Simulation summary

r²SCAN-D4/SMD//B3LYP-D4 gives aqueous-phase Sn–O bond scission via O-attack of NH<sub>2</sub>OH on the SnO<sub>2</sub> model cluster Sn(OH)<sub>3</sub>-OSn(OH)<sub>3</sub> (3 added explicit waters, c(etchant) = 1 mol/L, via initial addition of the new group to the metal) (remark: this method missed its lab check; includes the metal's uptake of water; the metal may hold too few waters; forms with a further bridge, which can be much lower, were left out) a ΔG of INT3 vs. separated reactants (bond intact, new ligand other than H2O on the metal, 25 °C) of -65.0 kJ/mol and a Gibbs free energy of the product complex relative to the separated reactants at 25 °C of -65.1 kJ/mol.